[r²SCAN+rVV10] orthorhombic manganese(III) oxyhydroxide (MnO(OH)) (Pmn2₁): largest site-resolved magnetic moment = 3.21 μB, spontaneous magnetization = 0.00 T, energy by which FM order is favored over the best competing order = -66 meV per magnetic atom
[r²SCAN] K4Ag2O (I4/mmm): mean atomic volume = 34.0 Å^3/atom
[GGA-PBE] hexagonal Hf₂TaB₆ (P6/mmm): mean atomic volume = 9.7 Å^3/atom
[r²SCAN with spin-orbit coupling] rhombohedral CsIrSe₂ (R3̄m): VBM spin splitting (r2SCAN) = 0.000 meV, Rashba parameter at the VBM (r2SCAN) = 0.00 eV Å, CBM spin splitting (r2SCAN) = 0.000 meV, Rashba coupling strength α_R at the bottom of the conduction band in r2SCAN = 0.00 eV Å, valence-band-edge valley splitting calculated with r²SCAN = 0.000 meV
[r²SCAN+rVV10] orthorhombic Cs₃RuO₄ (Imm2): net magnetization = 0.00 Bohr magnetons per atom
[r²SCAN] cubic chromium monoarsenide (CrAs) (F4̄3m): net magnetization = 1.50 Bohr magnetons per atom [expt.: CrAs (zincblende, F-43m): saturation moment per atom = 1.5 μB (film, 300 K, epitaxial on GaAs(001), field in plane, SQUID magnetometry)]
[HSE] orthorhombic Be(OH)F (Ima2): theoretical E_g = 7.59 eV
[r²SCAN] orthorhombic WNiSi (Pnma): shear modulus G = 110.2 GPa, Young's modulus (Y) = 290 GPa